- hexagonal Ti$_3$Co$_3$SiGe$_2$ (space group No. 189): PET-OMat-S (machine-learned potential) (remark: without LO-TO splitting) highest phonon wavenumber at q = 0 (without LO–TO splitting) 400 1/cm
- tetragonal Hf$_2$GeSiO$_8$ (space group No. 82), under an applied pressure of 3 GPa: PBE0@PBE calculated direct gap E$_g$,dir 7.550 eV
- PbVGe2 (space group P4/mmm): optB86b-vdW calculated electronic band gap 0.00 eV
- Ni2GaAl (space group P4/mmm): LDA (VWN) density of states within about 0.2 eV of the Fermi energy 0.426 states/eV per atom, mean carrier speed at the Fermi energy 6.923 10⁵ m/s
- rhombohedral Ga$_4$P$_2$AsSb (space group No. 160): GGA-PBEsol lowest zone-center optical phonon frequency (negative if imaginary) 39.08 1/cm
- tetragonal Ca$_2$LaNbO$_6$ (space group No. 123): MACE-MPA-0 (machine-learned potential) lowest zone-center optical phonon frequency (negative if imaginary) -272.4 1/cm
- tetragonal ZnTa$_2$O$_6$ (space group No. 136): PW91+U electron band mass 0.93 m_0
- tetragonal Fe$_4$AsP (space group No. 99), (001) plane strained biaxially by +2.4%: SevenNet-0 (machine-learned potential) E(ε) − E(0) 6.732 meV per atom, direction-averaged in-plane stress σ$_{ip}$ (positive for tension) 3.530 GPa
- cubic WMn (space group No. 221): SCAN (remark: not the ground state; doubtful: it includes the strain energy of another functional's geometry) ΔE$_f$ 0.26 eV/atom
- tetragonal CoCuAl$_2$ (space group No. 123), [100] axis strained uniaxially by -1.5%: SevenNet-0 (machine-learned potential) average volume per atom 12.6 Å³ per atom
- rhombohedral SnSi$_4$CGe$_4$ (space group No. 160): PET-MAD-S 1.6 (machine-learned potential) ΔE$_f$ 0.34 eV/atom
- TaTiSi2 (space group Pmmm): PET-OMat-S (machine-learned potential) compression modulus 155 GPa
- rhombohedral Zn$_2$STe (space group No. 160): GGA-PBE lowest zone-center optical phonon frequency (negative if imaginary) 52.99 1/cm
- PbSb2O6-type CaSb$_2$O$_6$ (space group No. 162), [1$\bar{1}$00] axis strained uniaxially by +0.75%: GGA-PBEsol lowest zone-center optical phonon frequency (negative if imaginary) 136.6 1/cm, orientationally averaged electronic relative permittivity ε$_r$,∞ 3.620, polarization-averaged long-wavelength refractive index 1.903
- cubic Lu$_2$TiCoO$_6$ (space group No. 225): GGA-PBEsol calculated electronic band gap 0.00 eV
- trigonal Ti$_4$CN$_3$ (space group No. 164): MACE-MPA-0 (machine-learned potential) G$_{Hill}$ 159.5 GPa, Young's modulus E in the Hill approximation 400.3 GPa, C$_{11}$ 521.7 GPa, C$_{12}$ 141.9 GPa, C$_{13}$ 145.6 GPa, C$_{33}$ 542.3 GPa